crystal & space group & system & theory & result \\
\hline
cadmium(II) oxide (CdO) & P63mc & - & GGA-PBEsol & lowest zone-center optical phonon frequency (negative if imaginary) 16.15 cm-1 \\
indium gallium aluminum arsenide In3GaAlAs5 & Cm & - & HSE & calculated band gap 0.9 eV \\
HfRuIrSi2 & I-4m2 & - & DFT-LDA & ΔEf -0.8 eV/atom \\
titanium palladium antimonide Ti6PdSb & Pm-3 & - & WC & mean density of states in a window of roughly ±0.2 eV centred on EF 1.037 states/eV per atom \\
La2NiZn & Amm2 & +3% biaxial strain in the (001) plane & r²SCAN & length of lattice vector a 4.700 Å; cell parameter along the b axis 4.038 Å; unit-cell edge length c 10.98 Å; D_calc 6.403 g/cc; avg. NN distance rNN 2.790 Å; minimum distance from Ni to its nearest neighbors 2.661 Å \\
CsKZrF6 & P312 & - & SCAN0 & calculated band gap 10.1 eV \\
rhombohedral vanadium(III) oxide & - & - & PBEsol+U & net magnetic moment μ 0.8 μB per atom \\
sodium tantalum bismuth oxide Na2TaBiO6 & R3 & - & r²SCAN & calculated direct band gap 2.131 eV \\